crystal & space group & functional & mean distance from the Bi site to its 4 nearest neighbours [Å] \\
\hline
ZnCdBi$_{4}$Se$_{8}$ & C2 & DFT-PBEsol & 2.894 \\
BaCaMg4Bi4 & P2/m & DFT-PBEsol & 2.946 \\
InAlAsBi & Pm & DFT-PBE & 2.820 \\
In$_{4}$AlP$_{4}$Bi & Cm & DFT-PBE & 2.840 \\